DFT results

the gas-phase ligand exchange MoO2I2 + Al(N(CH3)2)3 → MoO2(N(CH3)2)I + Al(N(CH3)2)2I was studied in transition-state theory with Eckart tunneling on ωB97M-V//ωB97X-D3(BJ) (remark: not checked against measurements; overstated, as the saddle lies below the reactants; the pair may be trapped as a complex), where its log10 of the rate constant in cm³ molecule⁻¹ s⁻¹ (100 °C, high-pressure limit) equals -10.8, its log10 of the rate constant in cm³ molecule⁻¹ s⁻¹ (200 °C, high-pressure limit) equals -12.1, its log10 of the rate constant in cm³ molecule⁻¹ s⁻¹ (300 °C, high-pressure limit) equals -12.9 and its log10 of the rate constant in cm³ molecule⁻¹ s⁻¹ (400 °C, high-pressure limit) equals -13.4.
Within transition-state theory with Eckart tunneling on r2SCAN-D4//ωB97X-D3(BJ), the gas-phase silylation MoHCp(CO)3 + Si2H6 → Mo(SiH3)Cp(CO)3 + SiH4 (remark: not checked against measurements) is found to have a log10 of the rate constant in cm³ molecule⁻¹ s⁻¹ (100 °C, high-pressure limit) of -51.1, a log10 of the rate constant in cm³ molecule⁻¹ s⁻¹ (200 °C, high-pressure limit) of -43.5, a log10 of the rate constant in cm³ molecule⁻¹ s⁻¹ (300 °C, high-pressure limit) of -38.5 and a log10 of the rate constant in cm³ molecule⁻¹ s⁻¹ (400 °C, high-pressure limit) of -34.9.
Within transition-state theory with Eckart tunneling on ωB97M-V//ωB97X-D3(BJ), the vapor-phase protolysis MoOCl4 + CH3C(O)OH -> MoO(CH3C(O)O)Cl3 + HCl (remark: this method missed its lab check on rates; overstated, as the saddle lies below the reactants) is found to have a log10 of the rate constant in cm³ molecule⁻¹ s⁻¹ (100 °C, high-pressure limit) of -12.8, a log10 of the rate constant in cm³ molecule⁻¹ s⁻¹ (200 °C, high-pressure limit) of -13.2, a log10 of the rate constant in cm³ molecule⁻¹ s⁻¹ (300 °C, high-pressure limit) of -13.4 and a log10 of the rate constant in cm³ molecule⁻¹ s⁻¹ (400 °C, high-pressure limit) of -13.5.
Within transition-state theory with Eckart tunneling on PBE0-D3(BJ)//ωB97X-D3(BJ), the gas-phase abstraction WH2Cp2 + O → WHCp2 + OH (remark: not checked against measurements; in ωB97M-V at 300 °C it's limited by collisions, so only an upper bound; the pair may lose H2 instead; overstated, as the saddle lies below the reactants; the pair may be trapped as a complex; strong spin-orbit coupling is left out) is found to have a log10 of the rate constant in cm³ molecule⁻¹ s⁻¹ (100 °C, high-pressure limit) of -9.2, a log10 of the rate constant in cm³ molecule⁻¹ s⁻¹ (200 °C, high-pressure limit) of -9.2, a log10 of the rate constant in cm³ molecule⁻¹ s⁻¹ (300 °C, high-pressure limit) of -9.2 and a log10 of the rate constant in cm³ molecule⁻¹ s⁻¹ (400 °C, high-pressure limit) of -9.1.
the gas-phase ligand exchange SiH2I2 + SiH2I2 → SiHI3 + SiH3I was studied in transition-state theory with Eckart tunneling on r2SCAN-D4//ωB97X-D3(BJ) (remark: not checked against measurements), where its log10 of the rate constant in cm³ molecule⁻¹ s⁻¹ (100 °C, high-pressure limit) equals -37.3, its log10 of the rate constant in cm³ molecule⁻¹ s⁻¹ (200 °C, high-pressure limit) equals -32.6, its log10 of the rate constant in cm³ molecule⁻¹ s⁻¹ (300 °C, high-pressure limit) equals -29.6 and its log10 of the rate constant in cm³ molecule⁻¹ s⁻¹ (400 °C, high-pressure limit) equals -27.4.
Within transition-state theory with Eckart tunneling on PW6B95-D3(BJ)//ωB97X-D3(BJ), the ligand redistribution SiH2I2(g) + Al(CH3)2Cl(g) → SiHClI2(g) + AlH(CH3)2(g) (remark: not checked against measurements) is found to have a log10 of the rate constant in cm³ molecule⁻¹ s⁻¹ (100 °C, high-pressure limit) of -24.9, a log10 of the rate constant in cm³ molecule⁻¹ s⁻¹ (200 °C, high-pressure limit) of -22.9, a log10 of the rate constant in cm³ molecule⁻¹ s⁻¹ (300 °C, high-pressure limit) of -21.5 and a log10 of the rate constant in cm³ molecule⁻¹ s⁻¹ (400 °C, high-pressure limit) of -20.5.
Within transition-state theory with Eckart tunneling on PBE0-D3(BJ)//ωB97X-D3(BJ), the gas-phase protolysis SiF3I + HI → SiF2I2 + HF (remark: the same calculation in ωB97M-V missed its lab check on rates) is found to have a log10 of the rate constant in cm³ molecule⁻¹ s⁻¹ (100 °C, high-pressure limit) of -36.0, a log10 of the rate constant in cm³ molecule⁻¹ s⁻¹ (200 °C, high-pressure limit) of -31.2, a log10 of the rate constant in cm³ molecule⁻¹ s⁻¹ (300 °C, high-pressure limit) of -28.0 and a log10 of the rate constant in cm³ molecule⁻¹ s⁻¹ (400 °C, high-pressure limit) of -25.8.
the homogeneous gas-phase protolytic reaction between Ga(C2H5)(OH)2 and H2O producing Ga(OH)3 and C2H6 was studied in transition-state theory with Eckart tunneling on r2SCAN-D4//ωB97X-D3(BJ) (remark: the same calculation in ωB97M-V missed its lab check on rates), where its log10 of the rate constant in cm³ molecule⁻¹ s⁻¹ (100 °C, high-pressure limit) equals -20.4, its log10 of the rate constant in cm³ molecule⁻¹ s⁻¹ (200 °C, high-pressure limit) equals -19.0, its log10 of the rate constant in cm³ molecule⁻¹ s⁻¹ (300 °C, high-pressure limit) equals -18.0 and its log10 of the rate constant in cm³ molecule⁻¹ s⁻¹ (400 °C, high-pressure limit) equals -17.3.
the gas-phase reaction MoCp2 + SiH(OSiH3)3 → MoH(Si(OSiH3)3)Cp2 (second reactant: a molecular model of a hydride; surface modeled: silica) was studied in transition-state theory with Eckart tunneling on ωB97M-V//ωB97X-D3(BJ) (remark: not checked against measurements; spin-contaminated; needs a change of spin, so may be far slower; another path, which needs no crossing of spins, may set the rate), where its log10 of the rate constant in cm³ molecule⁻¹ s⁻¹ (100 °C, singlet path, high-pressure limit) equals -18.1, its log10 of the rate constant in cm³ molecule⁻¹ s⁻¹ (200 °C, singlet path, high-pressure limit) equals -17.6, its log10 of the rate constant in cm³ molecule⁻¹ s⁻¹ (300 °C, singlet path, high-pressure limit) equals -17.2 and its log10 of the rate constant in cm³ molecule⁻¹ s⁻¹ (400 °C, singlet path, high-pressure limit) equals -16.8.
Within transition-state theory with Eckart tunneling on PBE0-D3(BJ)//ωB97X-D3(BJ), the ligand redistribution WOF4(g) + BCl3(g) → WOClF3(g) + BCl2F(g) (remark: not checked against measurements) is found to have a log10 of the rate constant in cm³ molecule⁻¹ s⁻¹ (100 °C, high-pressure limit) of -17.9, a log10 of the rate constant in cm³ molecule⁻¹ s⁻¹ (200 °C, high-pressure limit) of -17.2, a log10 of the rate constant in cm³ molecule⁻¹ s⁻¹ (300 °C, high-pressure limit) of -16.7 and a log10 of the rate constant in cm³ molecule⁻¹ s⁻¹ (400 °C, high-pressure limit) of -16.4.
Within transition-state theory with Eckart tunneling on ωB97M-V//ωB97X-D3(BJ), the homogeneous gas-phase protolytic reaction between W(NH2)Cl4 and NH3 producing W(NH2)2Cl3 and HCl (remark: this method missed its lab check on rates; strong spin-orbit coupling is left out) is found to have a log10 of the rate constant in cm³ molecule⁻¹ s⁻¹ (100 °C, high-pressure limit) of -17.3, a log10 of the rate constant in cm³ molecule⁻¹ s⁻¹ (200 °C, high-pressure limit) of -16.5, a log10 of the rate constant in cm³ molecule⁻¹ s⁻¹ (300 °C, high-pressure limit) of -15.9 and a log10 of the rate constant in cm³ molecule⁻¹ s⁻¹ (400 °C, high-pressure limit) of -15.5.
Within transition-state theory with Eckart tunneling on PW6B95-D3(BJ)//ωB97X-D3(BJ), the gas-phase protolysis Rh(EtCp)(cod) + N2H4 → Rh(NH2NH)(cod) + EtCpH (EtCpH: 1-ethylcyclopentadiene, cod: 1,5-cyclooctadiene) (remark: the same calculation in ωB97M-V missed its lab check on rates) is found to have a log10 of the rate constant in cm³ molecule⁻¹ s⁻¹ (100 °C, high-pressure limit) of -33.7, a log10 of the rate constant in cm³ molecule⁻¹ s⁻¹ (200 °C, high-pressure limit) of -29.7, a log10 of the rate constant in cm³ molecule⁻¹ s⁻¹ (300 °C, high-pressure limit) of -27.1 and a log10 of the rate constant in cm³ molecule⁻¹ s⁻¹ (400 °C, high-pressure limit) of -25.2.